Computed values

| Formula | Symmetry | System | Theory | Remark | E_f [eV] |
|---|---|---|---|---|---|
| triclinic Ga6InAs4Sb3 | #1 | neutral As vacancy (site 1 of 4), 28-atom cell, chemical potentials of the pure elements | hybrid DFT (HSE06) | doubtful: it includes the strain energy of another functional's geometry | 3.5 |
| monoclinic ordered Ge0.875Si0.125 | #6 | neutral native Ge interstitial, 64-atom supercell, Ge-rich conditions | DFT (PBEsol) | - | 2.6 |